First-principles data

Task: estimate the r²SCAN result for an ordered alloy with Cd substituting for 1 of 8 In atoms in indium monophosphide (InP) (F-43m) (charge-neutral In7CdP8 cell with F-43m symmetry, sheared on the (111) plane in the [11-2] direction, remaining stresses relaxed to zero).
Answer: length of the most stretched Cd–P bond at 17.5% shear strain 2.564 angstrom, length of the most stretched Cd–P bond at 21% shear strain 2.574 angstrom, length of the most stretched Cd–P bond at 24.5% shear strain 2.585 angstrom, length of the most stretched Cd–P bond at 28% shear strain 2.597 angstrom, length of the most stretched Cd–P bond at 31.5% shear strain 2.610 angstrom and length of the most stretched Cd–P bond at 35% shear strain 2.625 angstrom